Simulation summary

PET-OMat-S (machine-learned potential) predicts that PbSn2Te3 (P-3m1) (remark: without LO-TO splitting) has a top zone-centre optical mode of 128 cm^-1. SevenNet-l3i5 (machine-learned potential) predicts that Mg2Zr2CoPdIn2 (P-4m2) (remark: doubtful: it relaxed to a cell whose proportions differ from the given one's by over 8%; without LO-TO splitting) has a top zone-centre optical mode of 246 cm^-1.